BaCd2S3 (Cmmm) (at 2 GPa) was studied in PET-OMat-S (machine-learned potential), where its volume equals 27 Å³/atom.
Within r²SCAN, TiWO₅ (Amm2) is found to have a volume of 13 Å³/atom.
Within LDA, HfNbO4 (P21) is found to have a volume of 11 Å³/atom.
Within vdW-DF-cx, MgAg6 (I4/mmm) (+0.5% uniaxial strain along [100]) is found to have a volume of 17 Å³/atom.